Simulation summary

r2SCAN+rVV10 predicts that monoclinic Sn₂Si₃Ge₅ [C2] (remark: doubtful: it includes the strain energy of another functional's geometry) has a formation energy of 0.0 eV/atom.
PBEsol predicts that monoclinic Ta₂Nb₂CN₃ [C2/m] has a formation energy of -1.2 eV/atom.
PET-OMat-S+D3(BJ) (machine-learned potential) gives an ultrathin sheet of monoclinic Sb₄SeTe₅ [C2/m] (1-layer slab) a formation energy of -0.1 eV/atom.
PBE+D3 predicts that monoclinic BiSbSeTe₂ [P2/m] (remark: doubtful: it includes the strain energy of another functional's geometry) has a formation energy of -0.2 eV/atom.
WC predicts that monoclinic Nb₅Se₂S₂ [C2/m] (remark: doubtful: it includes the strain energy of another functional's geometry) has a formation energy of -0.9 eV/atom.
SevenNet-0 (machine-learned potential) gives orthorhombic NaLiH₄O₂Cl₂ [Cmcm] a formation energy of -1.4 eV/atom.
LDA gives GeBi2Sb2Te7 [P3m1] (remark: doubtful: it includes the strain energy of another functional's geometry) a formation energy of -0.1 eV/atom.
LDA predicts that hexagonal TaNb₄N₅ [P-6m2] (remark: doubtful: it includes the strain energy of another functional's geometry) has a formation energy of -1.6 eV/atom.
rev-vdW-DF2 gives monoclinic In₂Al₃B₃N₈ [Pm] a formation energy of -0.8 eV/atom.
SCAN predicts that monoclinic Au₄N₃Br₃ [C2] (remark: doubtful: it includes the strain energy of another functional's geometry) has a formation energy of 0.8 eV/atom.
LDA gives Ni2AsI [P-6m2] a formation energy of -0.1 eV/atom.
r2SCAN predicts that orthorhombic WMoTe₄ [Pmn2₁] (remark: doubtful: it includes the strain energy of another functional's geometry) has a formation energy of -0.2 eV/atom.
MACE-MPA-0 (machine-learned potential) gives monoclinic Cs₃AlO₃ [P2₁/c] (remark: doubtful: it relaxed to a cell whose proportions differ from the given one's by over 8%) a formation energy of -2.0 eV/atom.
PET-MAD-S 1.6 (machine-learned potential) predicts that trigonal Cs₂ZrF₆ [P-3m1] has a formation energy of -3.7 eV/atom.
r2SCAN gives monoclinic Mg₂ZnSi₃N₆ [Cm] a formation energy of -0.9 eV/atom.
PBE gives B2 MgAu (remark: doubtful: it includes the strain energy of another functional's geometry) a formation energy of -0.6 eV/atom.
r2SCAN predicts that Ta2NbC3 [Immm] has a formation energy of -0.7 eV/atom.
PBE+D3(BJ) gives monoclinic Sn₃S₄Se₂ [C2/m] a formation energy of -0.5 eV/atom.
r2SCAN predicts that monoclinic Hf₂Sn₂Se₃S₅ [Cm] (remark: doubtful: it includes the strain energy of another functional's geometry) has a formation energy of -1.0 eV/atom.
LDA predicts that monoclinic Ta₂PdSe₆ [C2/m] (remark: doubtful: it includes the strain energy of another functional's geometry) has a formation energy of -0.7 eV/atom.
MACE-MPA-0 (machine-learned potential) predicts that monoclinic In₃Al₂GaZn₃O₁₂ [Cm] has a formation energy of -2.1 eV/atom.
r2SCAN predicts that Co3Zn2O8 [P63mc] has a formation energy of -1.3 eV/atom.
PBE gives cubic Mg₃Sc [Pm-3m] a formation energy of 0.0 eV/atom.
RPBE predicts that trigonal W₂MoN₃ [P3m1] (remark: doubtful: it includes the strain energy of another functional's geometry) has a formation energy of -0.2 eV/atom.